Cu2HgSiTe4 (Pmn21) was studied in SevenNet-l3i5 (machine-learned potential), where its GH equals 16.96 GPa, its Hill Young's modulus EH equals 45.12 GPa, its Poisson's ratio (Voigt–Reuss–Hill average) equals 0.330, its polycrystalline longitudinal sound velocity equals 3.275 km/s, its vt (polycrystal) equals 1.649 km/s and its Debye temperature derived from elastic moduli equals 179.6 K. hexagonal Mo2Ir3Ni3 (P-6m2, hexagonal) was studied in PET-OMat-S (machine-learned potential), where its GH equals 126.5 GPa, its Hill Young's modulus EH equals 329.2 GPa, its elastic stiffness c11 equals 461.2 GPa, its elastic stiffness c12 equals 186.2 GPa, its elastic stiffness c13 equals 178.4 GPa and its elastic stiffness c33 equals 479.8 GPa. rhombohedral Rh4CuAl3 (R-3m, rhombohedral) was studied in PET-MAD-S 1.6 (machine-learned potential), where its GH equals 102.3 GPa, its Hill Young's modulus EH equals 259.9 GPa, its elastic stiffness c11 equals 331.1 GPa, its elastic stiffness c12 equals 125.0 GPa, its elastic stiffness c13 equals 111.0 GPa and its elastic stiffness c33 equals 339.0 GPa. orthorhombic KCaSn2O6 (Cmmm, orthorhombic) was studied in SevenNet-0 (machine-learned potential), where its GH equals 56.39 GPa, its Hill Young's modulus EH equals 147.1 GPa, its Poisson's ratio (Voigt–Reuss–Hill average) equals 0.304, its polycrystalline longitudinal sound velocity equals 6.321 km/s, its vt (polycrystal) equals 3.355 km/s and its Debye temperature derived from elastic moduli equals 466.8 K. Within PET-OMat-S (machine-learned potential), cubic WPd12 (Im-3, cubic) is found to have a GH of 44.06 GPa, a Hill Young's modulus EH of 120.9 GPa, an elastic stiffness c11 of 233.7 GPa, an elastic stiffness c12 of 119.1 GPa, an elastic stiffness c44 of 36.93 GPa and a Poisson's ratio (Voigt–Reuss–Hill average) of 0.372. monoclinic ordered InP0.4As0.4Sb0.2 (C2, monoclinic) was studied in DFT (PBEsol), where its GH equals 26.71 GPa, its Hill Young's modulus EH equals 69.10 GPa, its Poisson's ratio (Voigt–Reuss–Hill average) equals 0.294, its Vickers hardness (empirical model) equals 4.032 GPa, its polycrystalline longitudinal sound velocity equals 4.137 km/s and its vt (polycrystal) equals 2.236 km/s. PbMgSeTe (Pmn21) was studied in DFT (r2SCAN), where its GH equals 13.23 GPa, its Hill Young's modulus EH equals 33.98 GPa, its Poisson's ratio (Voigt–Reuss–Hill average) equals 0.284, its polycrystalline longitudinal sound velocity equals 2.745 km/s and its vt (polycrystal) equals 1.507 km/s. Within DFT (PBEsol), tetragonal FeCo2Al3 (I4/mmm, tetragonal) is found to have a GH of 130.2 GPa, a Hill Young's modulus EH of 319.4 GPa, an elastic stiffness c11 of 382.3 GPa, an elastic stiffness c12 of 74.57 GPa, an elastic stiffness c13 of 127.5 GPa and an elastic stiffness c33 of 328.1 GPa. Within DFT (r2SCAN), tetragonal IrRh6In (P4/mmm, tetragonal) is found to have a GH of 128.9 GPa, a Hill Young's modulus EH of 330.2 GPa, an elastic stiffness c11 of 399.5 GPa, an elastic stiffness c12 of 186.3 GPa, an elastic stiffness c13 of 182.0 GPa and an elastic stiffness c33 of 367.0 GPa. Within PET-OMat-S (machine-learned potential), rhombohedral NiAg3Al3 (R3m, rhombohedral) is found to have a GH of 30.45 GPa, a Hill Young's modulus EH of 82.61 GPa, an elastic stiffness c11 of 134.1 GPa, an elastic stiffness c12 of 76.45 GPa, an elastic stiffness c13 of 66.77 GPa and an elastic stiffness c33 of 178.4 GPa. Within PET-MAD-S 1.6 (machine-learned potential), tetragonal Ti2WP2 (P4/mbm, tetragonal) is found to have a GH of 81.09 GPa, a Hill Young's modulus EH of 209.6 GPa, an elastic stiffness c11 of 276.2 GPa, an elastic stiffness c12 of 131.9 GPa, an elastic stiffness c13 of 129.5 GPa and an elastic stiffness c33 of 201.6 GPa. Within vdW-DF-cx, trigonal CsMgIrCl6 (P312, trigonal) is found to have a GH of 8.56 GPa, a Hill Young's modulus EH of 22.81 GPa, an elastic stiffness c11 of 38.71 GPa, an elastic stiffness c12 of 16.20 GPa and an elastic stiffness c13 of 15.96 GPa. triclinic C2H6N10S2 (P-1, triclinic) was studied in MACE-MPA-0+D3(BJ) (machine-learned potential), where its GH equals 9.40 GPa, its Hill Young's modulus EH equals 24.90 GPa and its Poisson's ratio (Voigt–Reuss–Hill average) equals 0.325. Within PET-OMat-S (machine-learned potential), monoclinic ordered In1.5Ga0.5S2Te (Cm, monoclinic) is found to have a GH of 11.42 GPa, a Hill Young's modulus EH of 27.95 GPa, a Poisson's ratio (Voigt–Reuss–Hill average) of 0.224, a polycrystalline longitudinal sound velocity of 2.735 km/s, a vt (polycrystal) of 1.632 km/s and a Debye temperature derived from elastic moduli of 171.4 K. Within PET-MAD-S 1.6 (machine-learned potential), orthorhombic MgCd5S6 (C222, orthorhombic) is found to have a GH of 15.83 GPa, a Hill Young's modulus EH of 43.67 GPa, a Poisson's ratio (Voigt–Reuss–Hill average) of 0.380, a polycrystalline longitudinal sound velocity of 4.337 km/s, a vt (polycrystal) of 1.911 km/s and a Debye temperature derived from elastic moduli of 220.1 K. Within SevenNet-l3i5 (machine-learned potential), hexagonal AuCuFe2O4 (P-6m2, hexagonal) is found to have a GH of 38.88 GPa, a Hill Young's modulus EH of 106.7 GPa, an elastic stiffness c11 of 172.6 GPa, an elastic stiffness c12 of 94.88 GPa, an elastic stiffness c13 of 100.5 GPa and an elastic stiffness c33 of 382.1 GPa. Within PET-OMat-S (machine-learned potential), orthorhombic CrPt3 (Pmmn, orthorhombic) (remark: not the ground state) is found to have a GH of 59.61 GPa, a Hill Young's modulus EH of 156.2 GPa, a Poisson's ratio (Voigt–Reuss–Hill average) of 0.310, a polycrystalline longitudinal sound velocity of 3.497 km/s, a vt (polycrystal) of 1.834 km/s and a Debye temperature derived from elastic moduli of 248.1 K. Within MACE-MPA-0 (machine-learned potential), Pt2PbGa2 (P63/mmc) is found to have a GH of 21.19 GPa, a Hill Young's modulus EH of 58.80 GPa, an elastic stiffness c11 of 96.70 GPa, an elastic stiffness c12 of 78.11 GPa, an elastic stiffness c13 of 75.54 GPa and an elastic stiffness c33 of 146.2 GPa. Within PET-OMat-S (machine-learned potential), rhombohedral ordered Hg0.25Cd0.75S (R3m, rhombohedral) is found to have a GH of 17.74 GPa, a Hill Young's modulus EH of 47.83 GPa, an elastic stiffness c11 of 82.15 GPa, an elastic stiffness c12 of 40.36 GPa, an elastic stiffness c13 of 35.12 GPa and an elastic stiffness c33 of 86.38 GPa. Within PET-OMAD-S+D3(BJ) (machine-learned potential), triclinic SbAsSe4 (P-1, triclinic) is found to have a GH of 11.36 GPa, a Hill Young's modulus EH of 30.75 GPa and a Poisson's ratio (Voigt–Reuss–Hill average) of 0.354. GaCoF6 (R-3) was studied in PET-OMat-S (machine-learned potential), where its GH equals 34.33 GPa, its Hill Young's modulus EH equals 76.93 GPa, its elastic stiffness c11 equals 70.22 GPa, its elastic stiffness c12 equals -12.57 GPa, its elastic stiffness c13 equals 32.20 GPa and its elastic stiffness c33 equals 106.2 GPa. tetragonal Ti5Nb4Al (P4/mmm, tetragonal) was studied in PET-OMAD-S (machine-learned potential), where its GH equals 15.09 GPa, its Hill Young's modulus EH equals 43.39 GPa, its elastic stiffness c11 equals 126.8 GPa, its elastic stiffness c12 equals 105.2 GPa, its elastic stiffness c13 equals 108.1 GPa and its elastic stiffness c33 equals 146.9 GPa. Within DFT (PBEsol), orthorhombic Ba2VO3H (Immm, orthorhombic) is found to have a GH of 52.79 GPa, a Hill Young's modulus EH of 135.3 GPa, a Poisson's ratio (Voigt–Reuss–Hill average) of 0.282, a polycrystalline longitudinal sound velocity of 5.306 km/s, a vt (polycrystal) of 2.924 km/s and a Debye temperature derived from elastic moduli of 398.8 K. Within vdW-DF-cx, trigonal TeAsBr (P3m1, trigonal) is found to have a GH of 21.10 GPa, a Hill Young's modulus EH of 53.13 GPa, a total-energy difference E − E_C2/m of -38.72 meV per atom and a Poisson's ratio (Voigt–Reuss–Hill average) of 0.259. cubic Cs2NaSbBr6 (Fm-3m, cubic) was studied in DFT (r2SCAN), where its GH equals 9.73 GPa, its Hill Young's modulus EH equals 24.71 GPa, its elastic stiffness c11 equals 37.08 GPa, its elastic stiffness c12 equals 8.27 GPa and its elastic stiffness c44 equals 7.45 GPa. Within PET-OMat-S (machine-learned potential), tetragonal Ba4Mg8SnBiAs6 (I-42m, tetragonal) is found to have a GH of 12.66 GPa, a Hill Young's modulus EH of 34.26 GPa, an elastic stiffness c11 of 52.73 GPa, an elastic stiffness c12 of 36.28 GPa, an elastic stiffness c13 of 30.06 GPa and an elastic stiffness c33 of 52.34 GPa. In5Ga3P4As4 (R3m) was studied in PET-MAD-S 1.6 (machine-learned potential), where its GH equals 32.44 GPa, its Hill Young's modulus EH equals 82.96 GPa, its elastic stiffness c11 equals 109.9 GPa, its elastic stiffness c12 equals 40.80 GPa, its elastic stiffness c13 equals 33.68 GPa and its elastic stiffness c33 equals 127.0 GPa. Within PET-MAD-S 1.6 (machine-learned potential), tetragonal Ir4CuZnGa2 (P4/mmm, tetragonal) is found to have a GH of 95.06 GPa, a Hill Young's modulus EH of 250.7 GPa, an elastic stiffness c11 of 362.8 GPa, an elastic stiffness c12 of 151.6 GPa, an elastic stiffness c13 of 176.0 GPa and an elastic stiffness c33 of 342.0 GPa. tetragonal TiW5Al2 (P-4m2, tetragonal) was studied in SevenNet-l3i5 (machine-learned potential), where its GH equals 81.59 GPa, its Hill Young's modulus EH equals 217.2 GPa, its elastic stiffness c11 equals 367.4 GPa, its elastic stiffness c12 equals 147.6 GPa, its elastic stiffness c13 equals 139.0 GPa and its elastic stiffness c33 equals 344.1 GPa. Within PET-OMat-S (machine-learned potential), orthorhombic YNi2Zn (Pmma, orthorhombic) is found to have a GH of 44.79 GPa, a Hill Young's modulus EH of 115.9 GPa, a Poisson's ratio (Voigt–Reuss–Hill average) of 0.293, a polycrystalline longitudinal sound velocity of 4.680 km/s, a vt (polycrystal) of 2.531 km/s and a Debye temperature derived from elastic moduli of 332.9 K. Within optB88-vdW, rhombohedral KB2BiO6 (R-3, rhombohedral) is found to have a GH of 27.89 GPa, a Hill Young's modulus EH of 71.59 GPa, an elastic stiffness c11 of 128.4 GPa, an elastic stiffness c12 of 33.78 GPa and an elastic stiffness c13 of 38.84 GPa. CuReO4 (I41cd) was studied in DFT (PBEsol), where its GH equals 11.71 GPa, its Hill Young's modulus EH equals 32.29 GPa, its elastic stiffness c11 equals 57.90 GPa, its elastic stiffness c12 equals 28.60 GPa and its elastic stiffness c13 equals 42.49 GPa.